Calculated properties

a Si dangling bond (backed by three Si) near the interface of HfO2 on Si(001) (0.6 Å into the Si from interface 1, the upper (001) face of Si against HfO2, total charge 0, reaction: Si-H + H2O → Si-OH + H2) was studied in r²SCAN+rVV10 (remark: one path at one site in one model; not checked against measurements), where its initial-state energy EIS referenced to the isolated neutral passivated dangling bond and H2O(g) equals -0.43 eV, its transition-state energy relative to the isolated neutral passivated site and gas-phase H2O equals 1.29 eV and its energy of the reaction end point, taking the isolated charge-neutral passivated site plus H2O(g) as zero equals -0.26 eV.
a Si dangling bond with mixed back-bonding (two O, one Si) near SiO2-covered Si(110) (1.4 Å into the amorphous SiO2 from interface 1, total charge 0, reaction: Si-Cl + H2O → Si-OH + HCl) was studied in HISS (remark: one path at one site in one model; not checked against measurements), where its initial-state energy EIS referenced to the isolated neutral passivated dangling bond and H2O(g) equals -0.16 eV and its energy of the reaction end point, taking the isolated charge-neutral passivated site plus H2O(g) as zero equals -0.16 eV.
a Ge dangling bond (backed by three Ge) near the interface of GeO2 on Ge(001) (0.9 Å into the Ge from interface 1, total charge 0, reaction: Ge-Cl + H2O → Ge-OH + HCl) was studied in HSE06 (remark: one path at one site in one model; not checked against measurements), where its initial-state energy EIS referenced to the isolated neutral passivated dangling bond and H2O(g) equals 0.08 eV and its transition-state energy relative to the isolated neutral passivated site and gas-phase H2O equals 1.01 eV.
Within HSE06, a Si dangling bond (backed by three O) near the interface of SiO2 on Si0.5Ge0.5(001) strained to Si (3.6 Å into the amorphous SiO2 from interface 2, total charge 0, reaction: Si-H + H2O → Si-OH + H2) (remark: one path at one site in one model; an end point may not be fully relaxed; not checked against measurements) is found to have an initial-state energy EIS referenced to the isolated neutral passivated dangling bond and H2O(g) of -0.11 eV and a transition-state energy relative to the isolated neutral passivated site and gas-phase H2O of 1.43 eV.
Si DB with Si_2O backbonding near the HfSiO4/Si(001) interface (0.6 Å into the Si from interface 2, the lower (001) face of Si against HfSiO4, total charge 0, reaction: Si-H + H2O → Si-OH + H2) was studied in RPBE (remark: one path at one site in one model; not checked against measurements), where its initial-state energy EIS referenced to the isolated neutral passivated dangling bond and H2O(g) equals 0.14 eV, its transition-state energy relative to the isolated neutral passivated site and gas-phase H2O equals 1.64 eV and its energy of the reaction end point, taking the isolated charge-neutral passivated site plus H2O(g) as zero equals 0.17 eV.